Calculated properties

formula, system, functional, remark, electric quadrupole coupling constant C_Q of the O-17 nucleus [MHz]
amorphous InGaZnO4, "O atom (bonded to 1 In, 1 Ga and 1 Zn; 3.90 Å from the defect) at interstitial H (charge +1; as a hydroxyl; nearest metals Ga at 2.3 Å, In at 2.7 Å, In at 2.8 Å, Ga at 2.8 Å and In at 3.0 Å)", HSE06 on r²SCAN geometries, such values missed their lab check; a learned potential made the glass, 4.70